The point defect V_Ti⁰ in orthorhombic dizinc titanate (Imma) (28 atoms per supercell, pure elements as reference) was studied in DFT (r2SCAN), where its E_f equals 14.36 eV.
Within DFT (r2SCAN), the point defect V_Nb⁰ (next to 12 Co and 4 Nb) in trigonal TiNb3Co8 (P3m1) (36 atoms per supercell, pure elements as reference) (remark: doubtful) is found to have an E_f of 2.30 eV.
The point defect Sn_i⁰ in trigonal Sn3Pt2S10 (P-3m1) (45 atoms per supercell, pure elements as reference) was studied in HSE06+D3(BJ) (remark: doubtful: it includes the strain energy of another functional's geometry), where its E_f equals 1.08 eV.
Within hybrid DFT (HSE06), the point defect V_Pd⁰ (next to 4 Nb and 8 Pd) in tetragonal NbPd6Zn (P4/mmm) (32 atoms per supercell, pure elements as reference) (remark: doubtful: it includes the strain energy of another functional's geometry) is found to have an E_f of 2.06 eV.
The point defect V_Ir⁰ (next to 6 Fe and 6 Ir) in monoclinic FeIr2 (P21/m) (24-atom supercell, Ir-rich conditions) was studied in hybrid DFT (HSE06) (remark: doubtful: it includes the strain energy of another functional's geometry), where its E_f equals 1.85 eV.
Within MACE-MPA-0 (machine-learned potential), a neutral O vacancy (next to 2 Mg and 4 Zn) in Mg3Cd3Zn2O8 (Amm2) (32-atom cell, from the pure elements) is found to have an E_f of 4.85 eV.
Within PET-OMat-S+D3(BJ) (machine-learned potential), the point defect V_Hg⁰ in tetragonal K2HgSnSe4 (I-42m) (32 atoms per supercell, pure elements as reference) is found to have an E_f of 2.41 eV.
Within DFT (r2SCAN), the point defect V_Ga⁰ in tetragonal Sr2AgGa (P4/mmm) (32 atoms per supercell, pure elements as reference) is found to have an E_f of 0.68 eV.
The point defect Ti_Co⁰ in tetragonal Ti2CoAl2 (I4mm) (25 atoms per supercell, pure elements as reference) was studied in DFT (LDA) (remark: doubtful: it includes the strain energy of another functional's geometry), where its E_f equals 1.44 eV.
Within MACE-MPA-0 (machine-learned potential), the point defect v_V⁰ (8-fold site) in hexagonal Ta3V7Ge6 (P-62m) (32 atoms per supercell, pure elements as reference) is found to have an E_f of 1.29 eV.
The point defect Rb_Cs⁰ (site 2 of 2) in monoclinic Cs2RbInI4 (P2/m) (32 atoms per supercell, pure elements as reference) was studied in PET-OMat-S (machine-learned potential), where its E_f equals 0.10 eV.
The point defect V_Ag⁰ in tetragonal Pd3AgCu2 (P4/mmm) (24 atoms per supercell, pure elements as reference) was studied in optB86b-vdW (remark: doubtful: it includes the strain energy of another functional's geometry), where its E_f equals 1.78 eV.
Within DFT (PBEsol), a neutral La vacancy in La2AgAu3Sn4 (P-4m2) (30-atom cell, from the pure elements) is found to have an E_f of 3.63 eV.
The point defect N_i⁰ in tetragonal LaPd4P2 (P42/mnm) (28 atoms per supercell, pure elements as reference) was studied in DFT (PBEsol), where its E_f equals 0.41 eV.
The point defect V_Be⁰ in tetragonal BeAl2Te4 (I-4) (35 atoms per supercell, pure elements as reference) was studied in hybrid DFT (HSE06) (remark: doubtful: it includes the strain energy of another functional's geometry), where its E_f equals 2.45 eV.
The point defect V_Co⁰ (next to 9 Co and 3 Ni) in hexagonal Co4Ni3 (P63/m) (28-atom supercell, Ni-rich conditions) was studied in SOGGA (remark: doubtful: it includes the strain energy of another functional's geometry), where its E_f equals 2.26 eV.